Calculated properties

Pt₂YB₂ in Fddd, no. 70 was studied in r2SCAN, where its average DOS within approximately ±0.2 eV of the Fermi level equals 0.378 states/eV per atom.
Within LDA, NiIrMnTa in Pmmm, no. 47 (remark: doubtful) is found to have a formation enthalpy of -0.36 eV atom⁻¹.
CdAgPS₄ in I4̄, no. 82 was studied in RS-DDH, where its theoretical lowest direct band-gap energy E_dir equals 3.797 eV.
Within vdW-DF-cx, inverse spinel Mg2TiO4 in Imma (+3% biaxial strain in the (001) plane) (remark: doubtful) is found to have a hole effective mass (harmonic mean over directions) of 2.934 m0.